First-principles data

Calculations on the reaction Cl* + Si3H8 → SiH3* + SiH2(SiH3)Cl on Cl/Si(100)-(2×1) at one Cl per dimer atom (surface cell area 1.18 nm², p = 10 Pa) with transition-state theory on optB88-vdW//r²SCAN+rVV10 (remark: r2SCAN+rVV10 missed its lab check on sticking probabilities; a higher saddle may lie on the way; a lower path may exist; other bonds change too; the saddle covers only part of the step) yield a log10[k(250 °C)/s⁻¹] for the adsorbed precursor state reacting of -5.2.